Computed values

At the PBEsol ΔSCF on r2SCAN+rVV10 geometries level, a surface P atom (bonded to 3 In, and to C of the adsorbate; 0.3 Å below the adsorbate-free surface's top heavy atom) beside reacted InMe3 (split into C2H6In (on In and P) and CH3 (on P)) on bare InP(110) surface (adsorbed at a surface density of 0.68 × 10¹⁴ per cm²) (remark: its lab check passed, but had no case like this; other products may be lower) shows a P 2p3/2 BE (vs. E_vac of the adsorbate-free surface, one-point calibration to experiment) of 134.01 eV and a XPS chemical shift of P 2p3/2 from the substrate component of 0.50 eV.